DFT results

W(NH$_{2}$)$_{2}$F$_{4}$···NH$_{3}$ precursor complex on the gas-phase protolysis pathway to W(NH$_{2}$)$_{3}$F$_{3}$ + HF, singlet state; ωB97X-D3(BJ); W-F distance (bond that the reaction breaks): 1.95 Å; W-F Mayer bond order (bond that the reaction breaks): 0.81; H-N distance (bond that the reaction breaks): 1.01 Å; H-N Mayer bond order (bond that the reaction breaks): 0.96; W-N distance (bond that the reaction forms): 2.31 Å; W-N Mayer bond order (bond that the reaction forms): 0.45